DFT results

According to spin-polarized r2SCAN+rVV10 on geometries relaxed without spin, a short-circuited TiN(111)/Hf0.5Zr0.5O2(001)/TiN(111) capacitor with a polar Pca2_1 film and Ti-terminated electrodes (8 cation planes thick, ordered alloy, rock-salt TiN strained to fit the film, abrupt single-domain model, polarization counted from cubic fluorite, polarized from bottom to top, with one added O atom between cation planes 6 and 7 from the bottom, one per 79 Å², neutral cell) (remark: not checked against measurements; the film became distorted at an interface) has an uncorrected formation energy of the extra O referenced to O2 at 0 K of -4.93 eV.